Within DFT-LDA, a neutral Se vacancy (site 4 of 4) in NaTi5Se8 [C2/m] (28-atom cell) is found to have a density of states within about 0.4 eV of the Fermi level of 0.757 states/eV per atom.
The (001) surface of Ba2Mg2ScBi4 [C2/m] (14.4 Å film) was studied in DFT-LDA, where its work function equals 2.12 eV.
Within DFT (PBEsol), RuPt5 [P4/mmm] is found to have a bulk modulus of 297 GPa.
Within DFT (PBEsol), AgO2Rb3STl2 [No. 115] (remark: doubtful: the cell and its end members may not have kept one structure) is found to have an energy of mixing from Rb5AgO2S and Tl5AgO2S in the P4/mmm structure of -4.044 meV/atom.
Within PET-OMAD-S (machine-learned potential), a (010)-oriented surface of CdSb2Sr2 [No. 36] (8.8 Å film) is found to have a surface energy of 0.54 J/m².
Within DFT (PBEsol), Rh2AgSn2 [P4/mbm] is found to have a bulk modulus of 156 GPa.
ordered CuHg2AlTe1.5Se2.5 [No. 6] was studied in optB88-vdW (remark: doubtful: it includes the strain energy of another functional's geometry), where its formation energy equals -0.36 eV per atom.
Within r2SCAN meta-GGA, O incorporated on the B sublattice (O_B) in B2CrIr5Sc2 [No. 127] (1 in 8) is found to have a substitution energy of 2.05 eV.
Within r2SCAN meta-GGA, a (010)-oriented surface of AgGaSTe [No. 9] (8.4 Å film) is found to have a computed smallest direct gap of 1.836 eV.
Within HSE06 hybrid DFT, Ti incorporated on the Ga sublattice (Ti_Ga) in ordered Sc0.25Ga0.5Al0.25N [No. 65] (1 in 8) (remark: doubtful: a hybrid seldom loses a moment, so this one has probably kept a false state from its start) is found to have a computed widest gap near the Fermi level of 2.293 eV, a computed gap between filled and empty levels of 0.000 eV, a net spin moment of the cell of 0.000 μB and a largest spin moment on one atom of 0.000 μB.
Within BEEF-vdW, a (100)-oriented surface of CoFeGa [No. 107] (4.3 Å film) is found to have a density of states within about 0.2 eV of the Fermi level of 0.901 states/eV per atom, a spin polarisation near the Fermi level of -53.13 % and a largest spin moment on one atom of 2.735 μB.
Sc incorporated on the Ta sublattice (Sc_Ta) in monoclinic lanthanum tantalate (1 in 4) was studied in SevenNet-0+D3(BJ) (machine-learned potential), where its substitution energy equals 3.61 eV.
AsO3Sc [No. 160] was studied in HSE06 hybrid DFT, where its mean electron effective mass equals 0.98 electron masses.
In experiments on V (bcc, Im-3m), the mean surface energy is 2.5 J/m². A (001)-oriented surface of V (vanadium) [No. 227] (8.0 Å film) was studied in AM05 (remark: doubtful: it includes the strain energy of another functional's geometry), where its surface energy equals 3.13 J/m².
A (101)-oriented surface of Ca3Sr4 [No. 139] (9.1 Å film) was studied in r2SCAN+SOC, where its density of states within about 0.2 eV of the Fermi level equals 1.402 states/eV per atom.
Within DFT (PBEsol), C4Ta2WZr [No. 12] is found to have a formation energy of -0.56 eV per atom.